Calculated properties

Q: What does r²SCAN give for an In atom (bonded to 3 O and 1 H; to 4 O without the defect; 1.77 Å from the defect) at an O vacancy holding one H (charge +1; as H on metal; the missing O was bonded to 1 In, 1 Ga and 1 Zn; nearest metals In at 2.0 Å, Zn at 2.0 Å, Ga at 3.4 Å, In at 3.6 Å and Zn at 4.1 Å) in reduced-density amorphous InGaZnO₄ (ρ = 4.75 g cm⁻³) (remark: such values missed their lab check, which had only other elements; a learned potential made the glass)?
A: The ¹¹⁵In quadrupolar coupling constant C_Q is 373 MHz and the electric-field-gradient (EFG) asymmetry η is 0.49.